Cu2HfS3 (C2/m) was studied in PBEsol, where its shear modulus (Hill average) equals 26.22 GPa, its Young's modulus (Hill average) equals 69.01 GPa, its Poisson's ratio (Hill average) equals 0.316, its longitudinal speed of sound in a polycrystal equals 3.948 km/s and its transverse speed of sound in a polycrystal equals 2.048 km/s.
Within PBEsol, the neutral point defect V$_{Y}$ (10-fold site) in CSn$_{2}$Y$_{4}$ (I4/mmm, tetragonal) (35-atom cell) is found to have a theoretical gap between filled and empty levels of 0.000 eV.
FeHf$_{2}$N$_{2}$ (I4/mmm, tetragonal) was studied in PBEsol+DMFT, where its largest lasting moment of a d shell in the paramagnet equals 0.429 μB, its largest instantaneous moment of a d shell equals 1.614 μB and its mass enhancement of the quasiparticles equals 1.484.
The (1 0 0) facet of MnPt$_{2}$Ta (I4/mmm, tetragonal) (5.8 Å film) was studied in PBEsol, where its surface energy equals 2.68 J/m2.
Within LDA, C$_{3}$MoNTi$_{3}$ (Cm, monoclinic) is found to have a density of states within about 0.4 eV of the Fermi level of 0.368 states/eV per atom.
The (0 0 1) facet of MgNaO$_{2}$Rb (C2/c, monoclinic) (4.6 Å film) was studied in SevenNet-l3i5 (machine-learned potential), where its surface energy equals 0.56 J/m2.
CdS$_{2}$Se$_{4}$Zn$_{5}$ (P31m, trigonal) was studied in PBEsol, where its elastic constant C33 equals 124.0 GPa, its elastic constant C44 equals 22.33 GPa, its highest zone-centre vibration of the computed cell equals 305.2 cm⁻¹, its Poisson's ratio (Hill average) equals 0.322, its longitudinal speed of sound in a polycrystal equals 4.450 km/s and its transverse speed of sound in a polycrystal equals 2.279 km/s.
O$_{2}$W (Fm$\bar{3}$m, cubic) was studied in LDA, where its density of states within about 0.2 eV of the Fermi level equals 1.425 states/eV per atom and its mean Fermi velocity equals 2.089 10⁵ m/s.
Within r²SCAN, the neutral point defect Y$_{i}$ in NbSnY (P4/nmm, tetragonal) (24-atom cell) is found to have a largest shift of a host atom of 0.344 Å.
The (1 0 1) facet of tetragonal STl (I4/mcm, tetragonal) (10.2 Å film) was studied in SCAN, where its ionization energy equals 5.14 eV.
Within LDA+SOC, the point defect Zr$_{Hf}$ in hexagonal B$_{2}$Hf (1 in 8) is found to have a density of states within about 0.4 eV of the Fermi level of 0.095 states/eV per atom.
The point defect Sn$_{Ga}$ (site 2 of 2) in AlAs$_{5}$B$_{2}$Ga$_{2}$ (R3m, rhombohedral) (1 in 6) was studied in r2SCAN+D3(BJ), where its theoretical widest gap near the Fermi level equals 0.325 eV and its theoretical gap between filled and empty levels equals 0.000 eV.